Compound & Symmetry & System & Method & Remark & Binding energy of interstitial C to the vacancy (positive if they attract, without zero-point energy) [eV] & Binding energy of interstitial C to the vacancy (positive if they attract, with zero-point energy from r2SCAN) [eV] \\
\hline
tantalum nitride (TaN) & P-62m & V_Ta–C complex, the lowest of the inequivalent Ta sites, C next to 1 N, host N displaced off the lattice sites & RPBE on rescaled r²SCAN geometries & not checked against measurements; the lowest interstitial has a host atom off its site, which may take a high barrier to reach; in the undisturbed crystal it would dissolve less, bind to vacancies much more strongly and perhaps move faster; includes the vacancy's move to another kind of site; a site further from the vacancy may bind it more & -0.85 & -0.84 \\